Computed values

r²SCAN gives hexagonal Ti2SiN [P6_3/mmc, #194] a ρ(300 K) for 8 nm × 8 nm wire from r2SCAN of 17.5 micro-ohm cm.
r²SCAN gives orthorhombic Sm3BiO7 [Cmcm, #63] a cell volume per atom of 14.7 A^3/atom.
r2SCAN+rVV10 gives orthorhombic rubidium dichloroiodate (RbICl2) [Pnma, #62] a computed E_g^dir of 2.68 eV.
PBE gives half-Heusler TiFeSb a lowest plasma frequency ω_p along any direction of 2.76 eV, a largest principal plasma frequency of 2.76 eV, an rms Fermi velocity of 2.61 10⁵ m/s, a ρ × λ of 17.6 10⁻¹⁶ Ω m², a ρ_0λ along the optimal transport axis of 17.6 10⁻¹⁶ Ω m² and a resistivity scaling figure of merit ρ_0 × λ (worst axis) of 17.6 10⁻¹⁶ Ω m².
DD-r2SCANH with spin-orbit coupling gives trigonal Sc2UO6 [P-31m, #162] an excess of the smallest direct bandgap over the fundamental bandgap at the DD-r2SCANH level of 0.05 eV.
r²SCAN predicts that ThBeBH [P3m1] has a density of 8.40 g/cc, an energy above the lowest-energy combination of other phases of 100 meV/atom and a crystal binding energy relative to isolated atoms of 4.93 eV/atom.
r²SCAN gives Nb6PbBi [Pm-3] a net magnetic moment μ of 0.00 μB/atom.
As measured, CuAlS2 (I-42d) has a static permittivity of 7. PBEsol gives chalcopyrite copper aluminium disulphide [I-42d, #122] a total (electronic + ionic) dielectric constant of 8.8.
r²SCAN gives Ca6Ni2As [P-3m1] a density of 2.42 g/cc and a crystal binding energy relative to isolated atoms of 3.09 eV/atom.
a learned potential, quasi-harmonic to first order, on a structure that the potential relaxed and DFT didn't predicts that hexagonal Zr5Ge3B [P6_3/mcm, #193] has a linear thermal expansion coefficient α_c at 300 K calculated with a machine learning interatomic potential of 10.7 ppm/K.
r²SCAN predicts that tetragonal yttrium oxide iodide (YOI) [P4/nmm, #129] has a maximum zone-center phonon frequency without the nonanalytic correction of 511 1/cm, a dominant Raman peak position (120–400 cm⁻¹ window) of 360 1/cm, a Raman scattering efficiency of the strongest peak in the 120–400 cm⁻¹ range of 59.3 10⁻⁹ per cm and steradian, a total Raman efficiency S_tot in the 120–400 cm⁻¹ window without LO lines of 63.8 10⁻⁹ per cm and steradian and a Raman area ratio A_peak/A_total (strongest peak within 120–400 cm⁻¹ over full spectrum) of 13 %.
r2SCAN+D4 gives Ge2Cl [P-3m1] (remark: or more) a heaviest principal electron mass of 50 m_0.